Simulation summary

According to r²SCAN+rVV10, the reaction O-Ta(NMe2)4* + H2O2 → O-Ta(NMe2)3(OOH)* + HNMe2 (co-reactant's ligand exchange; following O-H* + Ta(NMe2)5 → O-Ta(NMe2)4* + HNMe2; the grafted Ta is bonded to one O of the surface) on α-cristobalite SiO2(101) with a single-silanol surface concentration of 4.9 × 10¹⁴ cm⁻² (cell area 1.63 nm²) (remark: so low a frequency is only rough) has a lower bound on the transition state's imaginary frequency of 125 cm-1.
According to r²SCAN+rVV10, the reaction O-H* + (O)2Zr(C5H5)(NMe2)* → (O)3Zr(C5H5)* + HNMe2 (later ligand exchange; following O-H* + ZrCp(NMe2)3 → O-Zr(C5H5)(NMe2)2* + HNMe2 and then O-H* + O-Zr(C5H5)(NMe2)2* → (O)2Zr(C5H5)(NMe2)* + HNMe2; the grafted Zr is bonded to three O of the surface) on α-Al2O3(0001) hydroxylated to 15.3 bridging OH/nm² (cell area 1.37 nm²) (remark: the proton has already passed before the step; the saddle may be that of another motion; the starting fragment isn't quite the equation's; so low a frequency is only rough) has a lower bound on the transition state's imaginary frequency of 70 cm-1.
At the r²SCAN+rVV10 level, the etch step (*Ge)GeBr3 + HBr(g) → *GeH + GeBr4(g) (HBr breaking the last Ge-Ge back bond; once the site has reacted with 2 HBr) on Ge(100)-(2×1), with one Br on each dimer atom (1.28 nm² cell) (remark: includes the strain of a crowded layer; the saddle covers only a later part of the step; so low a frequency is only rough) shows a lower bound on the transition state's imaginary frequency of 145 cm-1.